DFT results

Crystal	Space group	System	Theory	Result
Ca₂HgGa intermetallic	P2₁/m	(101̄) surface	r²SCAN	adsorption energy of H by r2SCAN -0.30 eV
tungsten molybdenum gallium silicide WMo₂GaSi₅	P1	(001) surface, slab: large	r²SCAN	adsorption energy of H by r2SCAN -0.24 eV
Ti₂Nb₂Re₂HgBi (001) surface	Pmma	slab: large	r²SCAN	adsorption energy of H by r2SCAN 0.49 eV
manganese aluminum silicide Mn₆AlSi	P4/mmm	(100) surface	r²SCAN	adsorption energy of H by r2SCAN -0.69 eV; adsorption energy of N by r2SCAN -2.15 eV; adsorption energy of H less that of N by r2SCAN 1.47 eV